Simulation summary

We ran r²SCAN on a neutral missing Li atom in hexagonal LiPt in P-6m2, No. 187 and found that its change of the net moment by a vacancy is 0.00 μB. We ran r²SCAN+rVV10 on a neutral missing Bi atom in rhombohedral YBiTe3 in R3m, No. 160 (remark: unsure) and found that its change of the net moment by a vacancy is 0.00 μB. When a neutral missing Zn atom in orthorhombic Ca3Pd2Zn3 in Cmcm, No. 63 is calculated with r²SCAN, the change of the net moment by a vacancy is 0.00 μB. We ran r²SCAN on a neutral missing Sb atom in orthorhombic Pd4InSb in Pnma, No. 62 and found that its change of the net moment by a vacancy is 0.00 μB.